Simulation summary

cubic gallium monoarsenide, Sn–vacancy defect pair (Sn_Ga–v_Ga), charge 0, spin 1, about Cs symmetry, nucleus: As with 3 Ga at 2.44 to 2.46 Å, 3.71 Å from the atom with the most spin, mean of 2 alike by r2SCAN on HSE06 geometries (remark: probably depends on the cell's size; rough, as it's sensitive to the k-mesh) -> ⁷⁵As NQCC 29.8 MHz
hexagonal gallium mononitride, As–Li defect pair (As_N–Li_Ga), charge -1, spin 1/2, about C3v symmetry, nucleus: As with 3 Ga at 2.30 Å and 1 Li at 2.39 Å, part of the defect and with the most spin by HSE06 -> ⁷⁵As NQCC 191 MHz, quadrupolar asymmetry parameter η_Q 0.00, ∫(ρ↑ − ρ↓) dV over the atom's Voronoi cell 0.472 electrons, N_s↑ − N_s↓ in the atom's PAW sphere 0.033 electrons, N_p↑ − N_p↓ in the atom's PAW sphere 0.273 electrons, d-orbital spin population in the atom's PAW sphere -0.001 electrons